Computed values

Crystal  Space group  System  Functional  Remark  Result
MgGa2TiO6  Imma  -  r2SCAN  -  E_f -2.6 eV/atom
monoclinic Ni2Sb2Te5  C2/m, No. 12  -  r2SCAN+rVV10  -  mean atomic volume 26 Å³ per atom
monoclinic CaCo3Cu5  P2/m, No. 10  -  r2SCAN  the magnetic order is undecided  highest magnetic moment on any atom 2.11 μ_B; saturation magnetization 0.54 T; absolute spin polarisation at the Fermi level 44 %; E(lowest non-FM order) − E(FM) 0.0 meV per magnetic atom
monoclinic NiW2O7  C2/m, No. 12  -  r2SCAN+U+rVV10  -  mean atomic volume 15 Å³ per atom
rhombohedral Mg6As  R-3, No. 148  -  r2SCAN  -  mean atomic volume 21 Å³ per atom
platinum  -  no spin  r2SCAN+rVV10  -  E_f 0.0 eV/atom
tetragonal Cd4AlPTe4  I-4, No. 82  -  r2SCAN+rVV10  -  magnetic moment 0.0 μB per atom
cubic YCu4In  F-43m, No. 216  -  r2SCAN  -  calculated band-gap energy 0.0 eV
orthorhombic MnOF  Pmmn, No. 59  -  HSE06  -  calculated band-gap energy 1.1 eV
Ni18AlO38  R-3  -  r2SCAN  -  rigidity modulus 43 GPa; modulus of elasticity 106 GPa
orthorhombic strontium zirconate  Pnma, No. 62  -  HSE06  -  calculated smallest direct gap 5.34 eV
HoMnPS  P-1  -  r2SCAN+rVV10  -  mean atomic volume 20 Å³ per atom